DFT results

| Crystal | Method | Al-F bond length within the adsorbate [Å] |
|---|---|---|
| Al(C2H5)F* on Al/Ru-terminated RuAl(110) | rev-vdW-DF2 | 1.67 |